First-principles data

crystal  case  theory  m_h* (harmonic average over directions) [m0]  strain energy [meV/atom]  σ (uniaxial, tension positive) [GPa]
magnesium metasilicate perovskite  +0.75% uniaxial strain along [100]  DFT (PBEsol)  1.397  0.571  3.363